Cs2 Hg1 Se4 Zn2 [C2/m] / r2SCAN+rVV10 / formation energy relative to the convex hull 51 meV per atom / atomisation energy per atom 2.77 eV atom⁻¹ / mass per unit volume 5.80 g/cm³ / energy of formation including the spin-orbit interaction -0.938 eV atom⁻¹
Pt1 Rh1 Te6 [R-3] / r2SCAN+rVV10 / ρλ product along the least favorable axis 28.3 ×10⁻¹⁶ Ω m²